Relaxed structures from a DFT study of Sb on As's site at the Ga core of the 90° Shockley partial in GaAs (F-43m)

They can include metastable forms and reference structures, such as a clean host or a free molecule. Learned potentials proposed many of the starting structures, and made any amorphous part.

The defect in the dipole's cell (As287Ga288Sb, charge +3, net moment 0.9 μB), relaxed in r2SCAN:
576
Lattice="19.6274 -19.6999 0.0151 21.968 19.6999 -0.0305 0 0 16.0337" pbc="T T T"
Ga 17.995 -12.705 0.007
As 10.987 -10.275 0.026
As 17.967 -10.245 0.007
Ga 20.284 -9.428 0.006
As 20.323 -6.97 0.009
As 27.201 -6.99 0.002
Ga 8.595 -6.15 0.013
Ga 29.504 -6.2 0.022
Ga 15.704 -6.143 0.005
Ga 22.64 -6.149 0.005
As 8.51 -3.68 0.042
As 15.844 -3.682 0.011
As 22.764 -3.69 0.006
As 29.56 -3.745 0.014
Ga 3.79 -2.876 0.014
Ga 18.2 -2.866 0.012
Ga 25.084 -2.863 -0.003
As 3.484 -0.412 0.026
As 18.521 -0.419 0.009
As 35.445 2.823 -0.002
As 21.148 2.873 0.002
As 14.384 3.01 0.022
Ga 23.481 3.708 -0.004
Ga 37.753 3.713 -0.019
Ga 9.887 3.833 -0.008
Ga 16.67 3.764 0.016
As 30.603 6.096 0.029
As 16.723 6.195 0.017
As 23.587 6.162 -0.001
Ga 32.941 6.939 0
Ga 12.155 7.008 0
Ga 19.019 6.998 0.004
Ga 25.917 6.97 0.001
As 12.139 9.429 -0.003
As 19.03 9.442 0.006
As 25.95 9.433 -0.004
Ga 14.439 10.215 0.034
Ga 28.275 10.244 0.006
Ga 21.327 10.265 -0.005
As 21.283 12.721 -0.012
As 28.246 12.714 -0.009
Ga 16.69 13.466 -0.008
Ga 23.585 13.54 -0.016
As 23.459 15.999 -0.025
Ga 18.845 16.798 -0.026
Ga 7.934 0.503 0.056
Ga 30.588 3.612 0.084
As 14.406 12.65 0.072
Ga 31.87 -3.018 0.215
Ga 13.908 0.631 0.294
As 32.427 -0.628 0.722
Ga 11.684 0.628 1.404
As 34.721 -0.621 1.733
As 12.253 -3.588 1.881
As 28.787 -0.478 1.949
Ga 24.326 0.427 1.935
As 10.988 2.943 1.94
As 16.982 -16.814 2.001
Ga 19.283 -15.978 2.003
As 19.167 -13.528 2.005
As 26.044 -13.487 1.99
Ga 14.469 -12.746 2.012
Ga 21.469 -12.704 2.004
As 14.467 -10.263 2.01
As 21.437 -10.252 2.005
As 28.305 -10.241 1.998
Ga 30.617 -9.497 2.011
Ga 9.818 -9.409 2.026
Ga 16.799 -9.432 2.014
Ga 23.738 -9.428 2.005
As 30.605 -7.075 2.013
As 16.84 -6.962 2.022
As 23.768 -6.978 2.007
As 9.832 -6.914 2.013
Ga 26.072 -6.172 2.003
Ga 12.181 -6.076 1.955
Ga 19.177 -6.15 2.016
As 5.022 -3.672 2.017
As 19.31 -3.688 2.026
As 26.165 -3.717 2.001
Ga 35.1 -3.039 2.005
Ga 21.647 -2.857 2.009
Ga 28.469 -2.934 2.014
Ga 14.694 -2.817 1.992
As 21.968 -0.408 1.989
Ga 4.642 0.437 2.032
Ga 17.506 0.424 2.045
Ga 39.276 0.435 1.952
As 4.237 2.88 1.988
As 17.733 2.877 2.019
As 24.64 2.872 1.99
Ga 34.155 3.566 2.005
Ga 20.038 3.706 2.011
Ga 27.014 3.667 1.997
Ga 6.48 3.782 1.974
Ga 13.233 3.84 1.993
As 27.091 6.135 1.999
As 34.104 6.064 1.993
As 20.138 6.159 2.009
As 13.282 6.253 2.019
Ga 29.439 6.934 2.038
Ga 8.7 7.037 1.966
Ga 15.59 6.995 2.021
Ga 22.447 6.989 2.005
As 15.587 9.427 2.032
As 22.478 9.447 2.001
As 29.464 9.423 2.011
Ga 17.879 10.244 2.011
Ga 24.792 10.267 1.999
As 17.834 12.69 2.007
As 24.762 12.731 1.991
Ga 20.119 13.524 1.994
Ga 27.079 13.561 1.996
As 19.998 15.978 1.979
Ga 22.274 16.817 1.974
As 21.972 19.277 1.952
Ga 32.89 -6.299 2.119
Ga 7.345 -2.809 2.062
As 15.209 -0.401 2.085
As 7.034 -0.343 2.15
As 31.71 2.767 2.136
As 32.849 -3.871 2.241
Ga 31.032 0.394 2.454
As 11.772 -0.374 3.694
Ga 11.176 -2.771 3.927
As 38.073 -0.431 3.893
Ga 27.643 0.403 3.904
Ga 35.687 0.413 3.867
Ga 9.862 3.832 3.95
As 20.434 -16.818 4.006
Ga 22.719 -15.981 4.006
As 15.675 -13.54 4.01
As 22.613 -13.534 4.007
Ga 17.994 -12.713 4.008
Ga 24.899 -12.704 4.006
As 10.984 -10.273 4.022
As 17.97 -10.254 4.012
As 24.861 -10.264 4.01
Ga 27.155 -9.464 4.005
Ga 13.304 -9.398 4.007
Ga 20.287 -9.434 4.01
As 20.326 -6.977 4.014
As 27.155 -7.037 4.01
As 13.326 -6.906 3.993
Ga 29.466 -6.33 4.016
Ga 22.64 -6.152 4.011
Ga 15.681 -6.114 4.025
Ga 8.671 -6.026 4.019
As 29.457 -3.919 4.003
As 36.229 -3.769 4.029
As 22.762 -3.697 4.009
As 15.781 -3.644 4.042
As 8.697 -3.509 4.015
Ga 3.775 -2.884 4.003
Ga 25.077 -2.877 4.003
Ga 18.165 -2.849 4.026
As 3.439 -0.425 3.976
As 25.342 -0.423 3.977
Ga 1.117 0.429 3.97
Ga 20.876 0.425 4.028
As 28.151 2.825 4.024
As 14.303 2.88 3.975
As 21.164 2.874 4.011
As 35.417 2.853 3.989
As 7.582 3.005 3.981
Ga 16.602 3.696 4.015
Ga 23.497 3.704 3.999
Ga 37.751 3.702 3.969
As 16.692 6.146 4.022
As 23.602 6.164 4.003
As 9.849 6.252 3.956
Ga 32.941 6.933 4.004
Ga 12.144 7.032 4.016
Ga 18.994 6.966 4.011
Ga 25.932 6.983 4.001
As 19.017 9.417 4.01
As 12.131 9.453 4.017
As 25.972 9.454 3.998
Ga 14.444 10.199 4.044
Ga 21.315 10.25 4.005
Ga 28.302 10.288 4.006
As 21.272 12.706 3.997
As 28.305 12.777 3.992
Ga 16.689 13.481 4.018
Ga 23.572 13.528 3.99
As 23.448 15.986 3.976
Ga 18.841 16.817 3.973
As 18.522 -0.405 4.087
Ga 14.075 0.414 4.08
Ga 30.572 3.605 4.131
As 30.598 6.091 4.07
As 14.422 12.625 4.081
Ga 31.666 -3.044 4.245
Ga 8.067 0.619 4.224
As 31.15 -0.641 4.772
Ga 10.311 0.617 5.352
As 28.847 -0.626 5.763
As 34.777 -0.483 5.919
Ga 39.23 0.423 5.907
As 10.952 2.934 5.917
As 21.952 19.281 5.928
As 16.954 -16.822 6.007
Ga 19.261 -15.987 6.007
As 19.155 -13.534 6.015
As 26.041 -13.49 6.019
Ga 14.507 -12.703 6.016
Ga 21.458 -12.712 6.012
As 21.427 -10.259 6.018
As 14.485 -10.233 6.008
As 28.306 -10.245 6.007
Ga 30.611 -9.474 6.035
Ga 9.819 -9.413 6.023
Ga 16.814 -9.422 6.015
Ga 23.729 -9.438 6.014
As 16.853 -6.961 6.015
As 23.754 -6.991 6.018
As 30.603 -7.049 6.042
As 9.829 -6.917 6.019
Ga 26.059 -6.202 6.019
Ga 12.172 -6.064 6.013
Ga 19.187 -6.149 6.018
As 26.126 -3.758 6.017
As 4.989 -3.705 5.997
As 19.319 -3.692 6.017
As 12.226 -3.569 6.016
Ga 28.424 -3.029 5.989
Ga 21.655 -2.862 6.015
Ga 35.075 -2.945 6.016
Ga 7.3 -2.834 5.971
As 6.75 -0.412 6.017
As 21.977 -0.414 6.03
Ga 4.463 0.434 6.001
Ga 24.301 0.438 6.003
As 4.227 2.889 5.995
As 17.708 2.869 6.022
As 24.623 2.881 6.012
Ga 13.247 3.73 5.981
Ga 20.028 3.692 6.012
Ga 26.981 3.694 6.002
Ga 34.237 3.683 6.031
Ga 6.486 3.779 5.997
As 20.131 6.149 6.014
As 34.158 6.143 6.004
As 13.265 6.172 6.001
As 27.08 6.155 6.012
Ga 8.703 7.026 5.968
Ga 15.565 6.967 6.025
Ga 22.444 6.975 6.006
Ga 29.423 6.962 6.046
As 15.578 9.405 6.044
As 22.473 9.434 6.006
As 29.458 9.44 6.017
Ga 17.874 10.221 6.014
Ga 24.788 10.25 6.002
As 17.837 12.666 6.01
As 24.749 12.712 5.993
Ga 20.114 13.525 5.998
Ga 27.064 13.534 5.987
As 19.991 15.983 5.98
Ga 22.268 16.821 5.972
Ga 32.899 -6.289 6.095
Ga 14.642 -2.791 6.066
Ga 17.34 0.427 6.086
As 31.91 2.82 6.148
As 32.864 -3.858 6.173
As 14.944 -0.34 6.216
Ga 32.551 0.44 6.457
As 10.161 -0.393 7.656
Ga 10.813 -2.788 7.922
As 25.504 -0.422 7.942
Ga 27.899 0.415 7.898
Ga 35.928 0.388 7.875
Ga 9.87 3.813 7.908
As 20.421 -16.82 8.012
Ga 22.705 -15.977 8.003
As 15.678 -13.531 8.023
As 22.615 -13.527 8.016
Ga 17.995 -12.705 8.023
Ga 24.898 -12.674 8.012
As 10.988 -10.274 8.024
As 17.967 -10.245 8.024
As 24.877 -10.234 8.021
Ga 13.312 -9.418 8.016
Ga 20.284 -9.428 8.022
Ga 27.182 -9.438 8.016
As 20.323 -6.97 8.027
As 27.201 -6.992 8.024
As 13.351 -6.936 8
Ga 29.504 -6.2 8.04
Ga 8.591 -6.149 8.018
Ga 15.703 -6.142 8.023
Ga 22.64 -6.149 8.024
As 36.224 -3.796 8.003
As 8.496 -3.681 7.972
As 15.839 -3.682 8.018
As 22.764 -3.69 8.023
As 29.561 -3.745 8.032
Ga 3.769 -2.891 7.997
Ga 18.196 -2.867 8.025
Ga 25.084 -2.863 8.015
As 3.393 -0.433 8.007
As 18.514 -0.419 8.046
As 38.226 -0.438 7.953
Ga 1.061 0.422 7.994
Ga 20.845 0.425 8.017
Ga 7.883 0.454 7.971
As 35.445 2.822 8.015
As 7.632 2.91 7.973
As 21.145 2.871 8.022
As 28.188 2.852 7.982
As 14.37 3.002 8.017
Ga 23.479 3.706 8.015
Ga 37.752 3.712 7.997
Ga 16.658 3.757 8.024
As 30.604 6.096 8.043
As 9.842 6.231 7.964
As 16.716 6.189 8.029
As 23.586 6.16 8.016
Ga 32.942 6.939 8.007
Ga 12.146 6.997 7.996
Ga 19.013 6.991 8.019
Ga 25.916 6.967 8.018
As 12.136 9.421 8.008
As 19.025 9.437 8.022
As 25.948 9.429 8.012
Ga 14.435 10.211 8.046
Ga 28.274 10.241 8.022
Ga 21.322 10.258 8.01
As 21.275 12.714 8.004
As 28.242 12.709 7.999
Ga 16.689 13.464 8.008
Ga 23.576 13.53 7.996
As 23.441 15.987 7.977
Ga 18.844 16.798 7.991
Ga 30.589 3.612 8.099
As 14.404 12.647 8.088
Ga 31.871 -3.018 8.233
Ga 13.915 0.62 8.288
As 32.43 -0.629 8.739
Ga 11.633 0.677 9.258
As 34.724 -0.621 9.752
As 12.259 -3.547 9.878
Ga 7.249 -2.859 9.947
As 10.998 2.971 9.881
Ga 6.479 3.764 9.942
As 16.979 -16.816 10.02
Ga 19.278 -15.978 10.021
As 19.165 -13.528 10.024
As 26.044 -13.503 10.006
Ga 14.468 -12.747 10.028
Ga 21.465 -12.704 10.019
As 14.466 -10.263 10.024
As 21.435 -10.252 10.023
As 28.308 -10.266 10.017
Ga 30.616 -9.505 10.023
Ga 9.825 -9.431 10.027
Ga 16.798 -9.433 10.031
Ga 23.737 -9.428 10.025
As 30.604 -7.082 10.029
As 16.84 -6.963 10.04
As 23.768 -6.978 10.026
As 9.839 -6.945 10.005
Ga 19.177 -6.151 10.033
Ga 26.073 -6.173 10.023
Ga 12.176 -6.052 9.975
As 4.957 -3.71 10.009
As 19.307 -3.689 10.041
As 26.166 -3.718 10.019
Ga 35.102 -3.04 10.024
Ga 21.645 -2.858 10.025
Ga 28.469 -2.934 10.032
Ga 14.694 -2.82 9.999
As 28.789 -0.479 9.965
As 6.851 -0.409 9.986
As 21.969 -0.41 10.01
Ga 4.491 0.444 9.997
Ga 24.327 0.426 9.953
Ga 39.268 0.432 9.977
As 4.222 2.892 9.997
As 17.718 2.874 10.033
As 24.64 2.87 10.007
Ga 34.155 3.568 10.021
Ga 20.028 3.7 10.028
Ga 27.014 3.664 10.014
Ga 13.245 3.856 9.987
As 27.09 6.131 10.016
As 34.102 6.066 10.007
As 20.131 6.153 10.024
As 13.28 6.262 10.022
Ga 8.707 7.005 9.974
Ga 15.591 6.998 10.033
Ga 22.44 6.98 10.021
As 15.587 9.428 10.047
As 22.469 9.438 10.017
As 29.463 9.416 10.025
Ga 17.879 10.244 10.027
Ga 24.783 10.252 10.014
As 17.833 12.69 10.024
As 24.747 12.713 10.006
Ga 20.117 13.522 10.011
Ga 27.064 13.526 10.004
As 19.998 15.977 9.996
Ga 22.276 16.814 9.988
As 21.961 19.274 9.983
Ga 32.89 -6.303 10.135
As 15.159 -0.397 10.118
Ga 17.472 0.424 10.076
Ga 29.438 6.929 10.053
As 31.71 2.767 10.152
As 32.851 -3.874 10.258
Ga 31.033 0.394 10.47
As 11.588 -0.288 11.697
As 38.074 -0.431 11.921
Ga 27.645 0.402 11.92
Ga 35.688 0.413 11.889
Ga 9.929 3.763 11.917
As 20.434 -16.82 12.025
Ga 22.714 -15.974 12.023
As 15.674 -13.541 12.027
As 22.611 -13.531 12.025
Ga 17.993 -12.714 12.026
Ga 24.899 -12.711 12.02
As 10.982 -10.277 12.038
As 17.969 -10.255 12.029
As 24.864 -10.27 12.025
Ga 27.16 -9.476 12.02
Ga 13.302 -9.4 12.02
Ga 20.285 -9.436 12.028
As 20.326 -6.979 12.031
As 27.157 -7.046 12.026
As 13.328 -6.905 12.002
Ga 29.466 -6.335 12.032
Ga 8.668 -6.172 12.031
Ga 22.639 -6.152 12.028
Ga 15.684 -6.112 12.042
As 29.458 -3.922 12.02
As 36.233 -3.771 12.047
As 22.761 -3.697 12.025
Sb 8.705 -3.52 12.022
Ga 3.773 -2.887 12.024
Ga 18.164 -2.851 12.043
Ga 25.076 -2.876 12.019
Ga 11.275 -2.722 11.96
As 3.437 -0.426 12.014
As 25.345 -0.424 11.993
Ga 1.11 0.427 12.003
Ga 20.867 0.422 12.045
Ga 7.505 0.634 12.027
As 28.151 2.824 12.041
As 14.288 2.905 11.99
As 21.157 2.87 12.027
As 35.416 2.854 12.008
As 7.606 3.019 11.993
Ga 16.602 3.7 12.032
Ga 23.491 3.698 12.015
Ga 37.751 3.701 11.988
As 9.848 6.199 11.976
As 16.689 6.15 12.037
As 23.595 6.157 12.019
Ga 32.942 6.931 12.02
Ga 12.14 7.019 12.025
Ga 18.994 6.966 12.028
Ga 25.924 6.969 12.018
As 12.126 9.442 12.032
As 19.016 9.417 12.027
As 25.959 9.436 12.015
Ga 21.315 10.249 12.022
Ga 28.286 10.258 12.023
As 21.272 12.705 12.015
As 28.281 12.736 12.007
Ga 16.688 13.479 12.036
Ga 23.572 13.525 12.009
As 23.447 15.983 11.996
Ga 18.846 16.816 11.993
As 15.781 -3.642 12.056
As 18.51 -0.405 12.105
Ga 13.996 0.452 12.086
Ga 30.572 3.605 12.147
As 30.597 6.09 12.087
Ga 14.44 10.194 12.059
As 14.42 12.621 12.098
Ga 31.666 -3.046 12.261
As 31.15 -0.643 12.788
As 28.848 -0.627 13.779
Ga 10.915 0.661 13.793
As 34.775 -0.484 13.937
Ga 39.24 0.424 13.934
As 16.958 -16.822 14.026
Ga 19.266 -15.988 14.028
As 19.156 -13.535 14.033
As 26.049 -13.494 14.033
Ga 14.505 -12.704 14.032
Ga 21.459 -12.712 14.034
As 21.428 -10.26 14.035
As 28.312 -10.261 14.022
As 14.484 -10.236 14.022
Ga 16.813 -9.424 14.032
Ga 23.729 -9.439 14.028
As 16.854 -6.962 14.031
As 23.754 -6.992 14.033
Ga 26.059 -6.203 14.031
Ga 12.178 -6.08 14.024
Ga 19.187 -6.15 14.034
As 26.126 -3.758 14.031
As 4.967 -3.707 14.038
As 19.318 -3.693 14.034
As 12.266 -3.579 14.039
Ga 28.424 -3.03 14.004
Ga 21.654 -2.863 14.032
Ga 35.075 -2.946 14.033
As 21.98 -0.416 14.04
Ga 4.499 0.45 14.022
Ga 24.303 0.437 14.017
As 4.234 2.897 14.012
As 17.703 2.872 14.04
As 24.623 2.88 14.028
As 10.987 3.04 13.989
Ga 20.025 3.692 14.028
Ga 26.98 3.692 14.019
Ga 6.49 3.775 14.045
Ga 13.315 3.788 14.021
As 34.155 6.146 14.024
As 13.276 6.213 14.025
As 20.13 6.15 14.031
As 27.078 6.151 14.03
Ga 8.714 7.006 13.99
Ga 15.583 6.984 14.045
Ga 22.443 6.975 14.023
As 22.472 9.434 14.024
As 29.457 9.433 14.036
Ga 17.88 10.229 14.031
Ga 24.787 10.249 14.02
As 17.842 12.671 14.028
As 24.752 12.713 14.012
Ga 20.119 13.529 14.017
Ga 27.07 13.526 14.011
As 20.001 15.987 14.001
Ga 22.281 16.823 13.999
As 21.968 19.284 13.967
Ga 30.613 -9.479 14.053
Ga 9.825 -9.436 14.055
As 30.603 -7.053 14.059
As 9.837 -6.951 14.055
Ga 32.899 -6.291 14.112
Ga 7.259 -2.85 14.104
Ga 14.664 -2.785 14.093
As 6.853 -0.394 14.09
Ga 17.317 0.432 14.097
Ga 34.235 3.685 14.05
Ga 29.422 6.957 14.064
As 15.584 9.417 14.062
As 32.864 -3.86 14.19
As 14.903 -0.323 14.219
As 31.909 2.82 14.166
Ga 32.549 0.44 14.474
As 10.208 -0.439 15.821
Ga 27.898 0.415 15.915
Ga 35.926 0.389 15.891
As 20.434 -16.819 16.03
Ga 22.717 -15.981 16.038
As 15.677 -13.53 16.04
As 22.621 -13.53 16.034
Ga 24.901 -12.673 16.031
As 24.878 -10.233 16.032
Ga 13.314 -9.426 16.032
Ga 27.182 -9.435 16.025
As 13.356 -6.949 16.013
As 36.225 -3.794 16.019
Ga 10.849 -2.859 15.954
As 25.503 -0.422 15.958
As 38.223 -0.438 15.971
Ga 1.119 0.426 16.018
Ga 20.85 0.427 16.023
As 7.646 2.941 16.024
As 28.187 2.852 16
As 9.851 6.247 16.002
